crystal & method & DOS near E_F (about ±0.2 eV) [states/eV per atom] & average v_F [10⁵ m/s] & stiffness matrix element C11 [GPa] & stiffness matrix element C12 [GPa] & stiffness matrix element C13 [GPa] & stiffness matrix element C33 [GPa] \\
\hline
omega-phase Nb & PBE & 1.002 & 4.496 & 252.4 & 131.8 & 91.13 & 356.1 \\